First-principles data

Mo₃Al (Pm-3n, no. 223), free-standing wire, 0.6 nm across and running along [111],, 16 atoms per repeat, as Al4Mo12 by r2SCAN (remark: magnetic here, unlike the bulk, perhaps spuriously; functionals differ widely on its moments; its moments gain little, and may vanish with more k-points) -> maximum magnetic moment per atomic site 0.41 μB, min. on-site moment μ_min (negative if antiparallel to μ_max) -0.06 μB, net total of the atom-resolved magnetic moments (16-atom cell) 0.66 μB
tantalum metal (Im-3m, no. 229), free-standing wire, 1.09 nm across and running along [110],, 24 atoms per repeat by RPBE on rescaled r2SCAN geometries (remark: functionals differ widely on its moments) -> maximum magnetic moment per atomic site 0.00 μB
molybdenum (Im-3m, no. 229), free-standing wire, 0.79 nm across and running along [110],, 14 atoms per repeat by PBEsol on rescaled r2SCAN geometries -> maximum magnetic moment per atomic site 0.16 μB, min. on-site moment μ_min (negative if antiparallel to μ_max) -0.01 μB, net total of the atom-resolved magnetic moments (14-atom cell) 1.34 μB
scandium trialuminide (Pm-3m, no. 221), free-standing wire, 0.46 nm across and running along [100],, 4 atoms per repeat, as Al3Sc by PBEsol on rescaled r2SCAN geometries -> maximum magnetic moment per atomic site 0.23 μB, min. on-site moment μ_min (negative if antiparallel to μ_max) 0.00 μB, net total of the atom-resolved magnetic moments (4-atom cell) 0.32 μB
moly disilicide (I4/mmm, no. 139), free-standing wire, 0.47 nm across and running along [110],, 6 atoms per repeat, as Mo2Si4 by PBEsol on rescaled r2SCAN geometries (remark: partly reconstructed from the ideal cut; functionals differ widely on its moments; its moments gain little, and may vanish with more k-points) -> maximum magnetic moment per atomic site 0.00 μB
Co (P63/mmc), cleavage through a sheet of interstitial H in the (0001) plane, 6.37 H per nm² or 1 per 3 primitive cells of the plane, neutral cell, cut between atomic planes 1.98 Å apart by PBEsol -> maximum local magnetic moment at a rigid opening of 2.2 Å 1.75 μB, largest site magnetic moment with the two halves moved rigidly far apart 1.76 μB
ruthenium monosilicide (Pm-3m, no. 221), free-standing wire, 0.81 nm across and running along [100],, 12 atoms per repeat, as Ru6Si6 by RPBE on rescaled r2SCAN geometries (remark: functionals differ widely on its moments; its moments gain little, and may vanish with more k-points) -> maximum magnetic moment per atomic site 0.00 μB
osmium (P6₃/mmc, no. 194), free-standing wire, 0.81 nm across and running along [2-1-10],, 10 atoms per repeat by r2SCAN (remark: magnetic here, unlike the bulk, perhaps spuriously; functionals differ widely on its moments; its moments gain little, and may vanish with more k-points) -> maximum magnetic moment per atomic site 0.43 μB, min. on-site moment μ_min (negative if antiparallel to μ_max) -0.05 μB, net total of the atom-resolved magnetic moments (10-atom cell) 0.96 μB